At the DFT (r2SCAN) level, Ru_i in amorphous ZrSiO<sub>4</sub> (charge 0, mean over cells' lowest sites) (remark: this method missed its lab check; a learned potential made the glass) shows a nearest-neighbor distance of Ru of 2.08 Å.